First-principles data

Q: What does r²SCAN give for Y7In3N2 (Cmmm) (remark: without scattering by electrons; metallic, and in good metals electrons carry most of the heat; the lattice part leaves out scattering by electrons, so may be too high)?
A: The κL along a at 300 K (BTE, r2SCAN) is 6.05 W m⁻¹ K⁻¹, the κ_lat,b (300 K, BTE, r2SCAN) is 2.31 W m⁻¹ K⁻¹, the c-axis lattice thermal conductivity at 300 K from the Boltzmann transport equation with r2SCAN is 6.09 W m⁻¹ K⁻¹, the κL (avg., isotopically pure, 300 K, r2SCAN-BTE) is 4.83 W m⁻¹ K⁻¹ and the κL along the highest-κ direction at 300 K (r2SCAN, BTE) is 6.09 W m⁻¹ K⁻¹.

Task: estimate the r²SCAN result for Mg₅SeS₄ (I4/mmm, #139).
Answer: κL along a at 300 K (BTE, r2SCAN) 8.36 W m⁻¹ K⁻¹, κ_lat,b (300 K, BTE, r2SCAN) 8.36 W m⁻¹ K⁻¹, c-axis lattice thermal conductivity at 300 K from the Boltzmann transport equation with r2SCAN 5.76 W m⁻¹ K⁻¹, phonon mean-free-path at a normalised accumulated thermal conductivity of 0.5 at 300 K (Peierls–Boltzmann equation, r²SCAN) 35.9 nm, κL (avg., isotopically pure, 300 K, r2SCAN-BTE) 7.66 W m⁻¹ K⁻¹ and 4-phonon to total scattering rate ratio for heat-carrying modes (phonon BTE, r2SCAN, 300 K) 14.8 %

Task: estimate the r²SCAN result for CeSc3(BO3)4 (R32) (remark: without scattering by spins).
Answer: κL along a at 300 K (BTE, r2SCAN) 2.35 W m⁻¹ K⁻¹, κ_lat,b (300 K, BTE, r2SCAN) 2.35 W m⁻¹ K⁻¹, c-axis lattice thermal conductivity at 300 K from the Boltzmann transport equation with r2SCAN 2.46 W m⁻¹ K⁻¹, κL (avg., isotopically pure, 300 K, r2SCAN-BTE) 2.42 W m⁻¹ K⁻¹ and κL along the highest-κ direction at 300 K (r2SCAN, BTE) 2.46 W m⁻¹ K⁻¹

Task: estimate the r²SCAN result for LaPdSiH (P4/nmm) (remark: without scattering by electrons; metallic, and in good metals electrons carry most of the heat; the lattice part leaves out scattering by electrons, so may be too high).
Answer: κL along a at 300 K (BTE, r2SCAN) 10.53 W m⁻¹ K⁻¹, κ_lat,b (300 K, BTE, r2SCAN) 10.53 W m⁻¹ K⁻¹, c-axis lattice thermal conductivity at 300 K from the Boltzmann transport equation with r2SCAN 6.66 W m⁻¹ K⁻¹, κL (avg., isotopically pure, 300 K, r2SCAN-BTE) 9.58 W m⁻¹ K⁻¹ and κL along the highest-κ direction at 300 K (r2SCAN, BTE) 10.53 W m⁻¹ K⁻¹

Q: What does r²SCAN give for perovskite CaHfO₃?
A: The κL along a at 300 K (BTE, r2SCAN) is 4.47 W m⁻¹ K⁻¹, the κ_lat,b (300 K, BTE, r2SCAN) is 5.04 W m⁻¹ K⁻¹, the c-axis lattice thermal conductivity at 300 K from the Boltzmann transport equation with r2SCAN is 5.24 W m⁻¹ K⁻¹, the phonon mean-free-path at a normalised accumulated thermal conductivity of 0.5 at 300 K (Peierls–Boltzmann equation, r²SCAN) is 31.3 nm, the κL (avg., isotopically pure, 300 K, r2SCAN-BTE) is 4.95 W m⁻¹ K⁻¹ and the 4-phonon to total scattering rate ratio for heat-carrying modes (phonon BTE, r2SCAN, 300 K) is 9.9 %.

Task: estimate the r²SCAN result for zinc aluminum oxide (Zn₃Al₂O₆) (R3m, #160).
Answer: κL along a at 300 K (BTE, r2SCAN) 16.10 W m⁻¹ K⁻¹, κ_lat,b (300 K, BTE, r2SCAN) 16.10 W m⁻¹ K⁻¹, c-axis lattice thermal conductivity at 300 K from the Boltzmann transport equation with r2SCAN 8.91 W m⁻¹ K⁻¹, phonon mean-free-path at a normalised accumulated thermal conductivity of 0.5 at 300 K (Peierls–Boltzmann equation, r²SCAN) 28.4 nm, κL (avg., isotopically pure, 300 K, r2SCAN-BTE) 14.30 W m⁻¹ K⁻¹ and 4-phonon to total scattering rate ratio for heat-carrying modes (phonon BTE, r2SCAN, 300 K) 6.7 %

Q: What does r²SCAN give for silver indium aluminum selenide (Ag₂InAlSe₄) (I4̄, #82)?
A: The κL along a at 300 K (BTE, r2SCAN) is 0.68 W m⁻¹ K⁻¹, the κ_lat,b (300 K, BTE, r2SCAN) is 0.68 W m⁻¹ K⁻¹, the c-axis lattice thermal conductivity at 300 K from the Boltzmann transport equation with r2SCAN is 0.58 W m⁻¹ K⁻¹, the phonon mean-free-path at a normalised accumulated thermal conductivity of 0.5 at 300 K (Peierls–Boltzmann equation, r²SCAN) is 19.3 nm, the κL (avg., isotopically pure, 300 K, r2SCAN-BTE) is 0.65 W m⁻¹ K⁻¹ and the 4-phonon to total scattering rate ratio for heat-carrying modes (phonon BTE, r2SCAN, 300 K) is 35.1 %.

Task: estimate the r²SCAN result for PbSb2O6-type SrSb₂O₆.
Answer: κL along a at 300 K (BTE, r2SCAN) 13.01 W m⁻¹ K⁻¹, κ_lat,b (300 K, BTE, r2SCAN) 13.01 W m⁻¹ K⁻¹, c-axis lattice thermal conductivity at 300 K from the Boltzmann transport equation with r2SCAN 4.90 W m⁻¹ K⁻¹, phonon mean-free-path at a normalised accumulated thermal conductivity of 0.5 at 300 K (Peierls–Boltzmann equation, r²SCAN) 37.4 nm, κL (avg., isotopically pure, 300 K, r2SCAN-BTE) 10.37 W m⁻¹ K⁻¹ and 4-phonon to total scattering rate ratio for heat-carrying modes (phonon BTE, r2SCAN, 300 K) 4.7 %